Crystal & Space group & Functional & Remark & Formation energy [eV/atom] \\
\hline
K$_2$VI$_5$Br & I4mm & DFT (LDA) & doubtful: it includes the strain energy of another functional's geometry & -1.37 \\
AuP$_2$Zr & P4/nmm, #129 & SCAN & doubtful: it includes the strain energy of another functional's geometry & -0.63 \\
Sr$_2$Pt$_3$CdSb$_4$ & P$\bar{4}$m2 & PET-OMat-S (machine-learned potential) & - & -0.69 \\
Sn$_3$Si$_4$C$_2$Ge$_5$ & R3m & DFT (LDA) & - & 0.41 \\
Ti$_6$Al$_2$C & Fm$\bar{3}$m & BEEF-vdW & doubtful: it includes the strain energy of another functional's geometry & -0.41 \\
MnFeGeO$_4$ & Imma & PBE+U & - & -1.95 \\
Ca$_2$TeSO$_8$ & P$\bar{4}$m2 & DFT-PBEsol & - & -1.91 \\
AgCu$_3$ & Pmmn & DFT-PBEsol & - & 0.05 \\
Ir$_4$Ag$_3$ & I4/mmm & DFT-PBEsol & - & 0.22 \\
Au2CuIn & Fm-3m & DFT-r2SCAN & - & -0.10 \\
Sr$_2$HfS$_4$ & Pbam & mBEEF & doubtful: it includes the strain energy of another functional's geometry & -2.10 \\
NbAu$_6$Zn & P4/mmm & DFT-r2SCAN & - & -0.02 \\
V$_6$CrRu & Cmmm & DFT-HSE06 & doubtful: it includes the strain energy of another functional's geometry & -0.13 \\
GePt$_2$S$_4$Se$_2$ & P3m1 & r²SCAN+rVV10 & - & -0.40 \\
Ti$_2$Ta$_2$Nb$_2$C$_3$ & C2/m & MACE-MPA-0 (machine-learned potential) & - & -0.61 \\
Fe$_4$AuGeC$_2$ & P$\bar{6}$m2 & DFT-r2SCAN & - & 0.23 \\